{"compound": "GaB₂N₂As", "space_group": "Cm", "system": "(001)-plane biaxial strain: +2.4%", "method": "PBEsol", "remark": "doubtful", "mean electron mass [electron masses]": 0.35}
{"compound": "Li2TaNbO6", "space_group": "Amm2", "system": "+4.5% biaxial strain in the (100) plane", "method": "PBE", "remark": "doubtful", "mean electron mass [electron masses]": 2.96}
{"compound": "ordered W₀.₅Mo₀.₅S₁.₅Se₀.₅", "space_group": "Cm", "system": "(100)-plane biaxial strain: -3%", "method": "GFN1-xTB (tight binding)", "remark": "doubtful: it relaxed to a cell whose proportions differ from the given one's by over 8%", "mean electron mass [electron masses]": 0.86}
{"compound": "V3O2F4", "space_group": "Pmn21", "method": "RPBE", "remark": "doubtful: the gap is so narrow that the bands may be inverted", "mean electron mass [electron masses]": 2.93}
{"compound": "PbZnS2", "space_group": "P-6m2", "method": "LDA", "mean electron mass [electron masses]": 0.23}
{"compound": "ordered Zr₀.₇₅Ti₀.₂₅Se₂", "space_group": "Pmm2", "method": "LDA", "remark": "doubtful: the gap is so narrow that the bands may be inverted", "mean electron mass [electron masses]": 1.17}
{"compound": "ordered MoSSe₀.₂₅Te₀.₇₅", "space_group": "Pm", "method": "r²SCAN+D3(BJ)", "remark": "doubtful", "mean electron mass [electron masses]": 0.71}
{"compound": "Tl3GeF7", "space_group": "P4/mbm", "system": "+0.8% biaxial strain in the (001) plane", "method": "PBEsol", "mean electron mass [electron masses]": 0.50}
{"compound": "Ta2O5", "space_group": "Pmm2", "method": "PBE", "mean electron mass [electron masses]": 0.57}
{"compound": "ScSbSe₂Te", "space_group": "R3m", "system": "uniaxially strained by +2.25% along [11̄00]", "method": "LDA", "remark": "doubtful", "mean electron mass [electron masses]": 0.51}
{"compound": "ordered Mg₀.₅Cd₀.₅S", "space_group": "R3̄m", "system": "-2.4% strain along the [112̄0] axis, no transverse cell relaxation", "method": "GLLB-SC", "remark": "doubtful", "mean electron mass [electron masses]": 0.33}
{"compound": "Ge3SiO8", "space_group": "C2", "system": "+1.6% biaxial strain in the (010) plane", "method": "r2SCAN", "mean electron mass [electron masses]": 0.52}
{"compound": "ordered Mg₀.₃₇₅Cd₀.₃₇₅Zn₀.₂₅S", "space_group": "C2/m", "system": "under 1.5 GPa", "method": "vdW-DF-cx", "remark": "doubtful", "mean electron mass [electron masses]": 0.27}
{"compound": "CsCl-type CsAu", "system": "under 4 GPa", "method": "r2SCAN", "mean electron mass [electron masses]": 0.21}
{"compound": "ZrGeO4", "space_group": "P21", "method": "LDA", "mean electron mass [electron masses]": 0.60}
{"compound": "GeSi₂", "space_group": "P3m1", "system": "+2% strain along the [0001] axis, no transverse cell relaxation", "method": "GFN1-xTB (tight binding)", "mean electron mass [electron masses]": 0.33}